At the vdW-DF-cx level, Ca$_{4}$ZnS$_{5}$ (space group R$\bar{3}$m) shows a hole mass (harmonic mean over directions) of 0.546 m_e.
According to HSE06, InSbF$_{6}$ (space group R$\bar{3}$) (on the lattice of InAsF6) (remark: doubtful: two programs disagree under PBEsol) has a mean electron mass of 0.79 electron masses.
At the PBEsol0 level, Pb2Zn2Se3Te (space group P3m1) shows a theoretical band gap of 1.5 eV.
According to GAM, CoNiV$_{2}$Sb$_{4}$ (space group P312) has a net moment of 0.7 μB per atom.